## ZnSiSb2 in I-42d
r2SCAN and r2SCAN+rVV10 results
remark: signs depend on the cell's orientation
ionic Pockels tensor component r63^ion: 0.41 pm/V
ionic Pockels tensor component r41^ion: 0.60 pm/V